| compound | symmetry | case | functional | result |
|---|---|---|---|---|
| β-AlCo | - | under biaxial strain of -1.5% in the (001) plane, other dimensions fixed | DFT (PBEsol) | (ρλ)_ab 17.73 10⁻¹⁶ Ω m²; ρλ along the c-axis 14.59 10⁻¹⁶ Ω m²; strain energy 7.394 meV atom⁻¹; avg. in-plane stress (+ = tension) -7.266 GPa |
| tetragonal CuZr | #129 | - | DFT (PBEsol) | (ρλ)_ab 9.581 10⁻¹⁶ Ω m²; ρλ along the c-axis 13.39 10⁻¹⁶ Ω m² |
| β-Sn | I41/amd | -2.4% biaxial strain in the (001) plane | DFT (PBEsol) | (ρλ)_ab 8.062 10⁻¹⁶ Ω m²; ρλ along the c-axis 9.467 10⁻¹⁶ Ω m²; strain energy 13.57 meV atom⁻¹; avg. in-plane stress (+ = tension) -3.535 GPa |
| tetragonal In | #139 | - | DFT (PBEsol) | (ρλ)_ab 6.737 10⁻¹⁶ Ω m²; ρλ along the c-axis 7.503 10⁻¹⁶ Ω m² |